First-principles data

transition-state theory on ωB97M-V//r2SCAN+rVV10 run on methylated amorphous SiO2 with 2.8 Si-CH3/nm² and 1.4 OH/nm² (model of SiOCH), reaction [C2H3O2]* + CoCp(CO)2 → [C2H3O2]Co(C5H5)(CO)* + CO (CoCp(CO)2 = dicarbonyl(cyclopentadienyl)cobalt) at a full inhibitor layer of acetic acid (bound by AcOH + OH* → C2H3O2* + H2O; 0.7 per nm²), 1.45 nm² cell, gas at 10 Pa (remark: not checked against measurements; its electronic state is in doubt; one patch of a glass that a learned potential made; the slab may have a lower form; with estimated vibrations) finished: log10 of the surface reaction rate constant relative to the adsorbed state, k in s⁻¹, T = 250 °C = -5.1